Computed values

Q: What does TASK give for 4H(a)-TaSe$_2$ ((0001) in-plane biaxial strain of +3%)?
A: The electronic DOS in a window of about ±0.4 eV centered on the Fermi energy is 0.640 states/eV per atom.